Computed values

Formula; Space group; System; Method; Remark; Result
Au2Cu; I4/mmm; -; r2SCAN+rVV10; doubtful: the cells may differ in a second way, such as a distortion that only some of them made, so their differences needn't come from the stated change; density of states N(E) averaged over approximately EF ± 0.4 eV 0.266 states/eV per atom
La5SnTe4; I4/m; -; HSE06; doubtful: it includes the strain energy of another functional's geometry; formation energy from the elements -1.69 eV atom⁻¹
Ba3NiO4; R-3c; substitutional La on the Ba site (La(Ba)), 1 in 12; r2SCAN; -; substitution energy -1.67 eV
Mo3S3SeTe2; Cm; sheet, 2 layers; HSE12s; doubtful; CBM depth below vacuum 3.41 eV